Simulation summary

| Crystal | Symmetry | System | Method | Remark | Result |
|---|---|---|---|---|---|
| Y2Ni6B | - | (111) film, about 9 Å thick (on the ordered crystal's own axes) | SCAN+rVV10 | - | average DOS within approximately ±0.2 eV of the Fermi level 0.473 states/eV per atom |
| Mg8Bi (100) surface | I4/mmm, tetragonal | 14.6-Å-thick slab | DFT (LDA) | - | average DOS within approximately ±0.2 eV of the Fermi level 0.413 states/eV per atom |
| MnAu3 (100) surface | I4/mmm, tetragonal | 8.0-Å-thick slab | DFT-r2SCAN | doubtful | average DOS within approximately ±0.2 eV of the Fermi level 0.415 states/eV per atom |
| ScCoTiSi2 | C2/m | - | r²SCAN+rVV10 | - | average DOS within approximately ±0.2 eV of the Fermi level 0.517 states/eV per atom |
| Ti6In2N | P-3m1 | (10-10) surface, 10.2 Å film | HSE12s | - | average DOS within approximately ±0.2 eV of the Fermi level 0.853 states/eV per atom |
| HfRuPdGa | I-4m2, tetragonal | - | DFT-r2SCAN | - | average DOS within approximately ±0.2 eV of the Fermi level 0.255 states/eV per atom; Fermi-surface average of vF 7.209 10⁵ m/s |
| ZrTaSi | - | (001) surface slab, ≈7-Å-thick layer with the outermost Zr substituted by Nb, indices in the ordered crystal's lattice basis | DFT (LDA) | - | average DOS within approximately ±0.2 eV of the Fermi level 0.576 states/eV per atom |
| ScV4Ru5 | P4/mmm, tetragonal | - | DFT-PBEsol | - | average DOS within approximately ±0.2 eV of the Fermi level 1.167 states/eV per atom; GH 95.22 GPa; E_VRH 252.2 GPa; c11 373.8 GPa; c12 169.7 GPa; c13 183.7 GPa |